{"formula": "hexagonal Ta-Zn compound TaZn2", "sg": "P6_3/mmc", "xc": "r²SCAN", "CIE L*": 77, "color coordinate a*": 5, "CIELAB b*": 5, "C* (CIELAB color)": 7}
{"formula": "full-Heusler Fe2NbAl", "sg": "Fm-3m", "xc": "r²SCAN", "distance between the nearest iron and aluminum atoms [Å]": 2.54, "distance between the nearest iron and niobium atoms [Å]": 2.54}
{"formula": "tetragonal samarium manganese silicide (SmMn2Si2)", "sg": "I4/mmm", "xc": "r²SCAN", "mean imaginary dielectric constant ε₂ due to interband transitions at wavelengths of 800 to 2500 nm": 21}
{"formula": "orthorhombic barium indium gallium sulfide (Ba2InGaS5)", "sg": "Cmc2_1", "xc": "r2SCAN+rVV10", "electron effective mass along [100] [mₑ]": 0.22, "effective mass of electrons along the crystallographic c axis [mₑ]": 1.3, "electron effective mass m_e* along the b direction [mₑ]": 10}
{"formula": "monoclinic copper cobalt fluoride (CuCoF6)", "sg": "C2/m", "xc": "r2SCAN+U+rVV10", "elastic stiffness C11 [GPa]": 221, "elastic stiffness C12 [GPa]": 12.5, "elastic stiffness C13 [GPa]": 113, "elastic stiffness C22 [GPa]": 45.0, "elastic stiffness C23 [GPa]": 15.4, "elastic stiffness C33 [GPa]": 190}
{"formula": "monoclinic sodium cerium copper telluride (Na2CeCu2Te4)", "sg": "C2/m", "xc": "r2SCAN+rVV10", "calculated band gap including spin-orbit coupling [eV]": 0.00}
{"formula": "monoclinic tin(II) hydroxychloride", "sg": "C2/m", "xc": "r2SCAN+rVV10 shifted to the HSE06 gap", "n_∞": 2.13, "high-frequency dielectric constant": 4.53, "n at 589 nm": 2.23, "static electronic birefringence": 0.252, "birefringence at 589 nm": 0.317, "Abbe number V_d": 15}
{"formula": "monoclinic sodium neptunium titanium sulfide (Na3Np2TiS6)", "sg": "C2/m", "xc": "r²SCAN", "distance between the nearest titanium and sulfur atoms [Å]": 2.58, "distance between the nearest neptunium and sulfur atoms [Å]": 2.77, "distance between the nearest sodium and sulfur atoms [Å]": 2.85}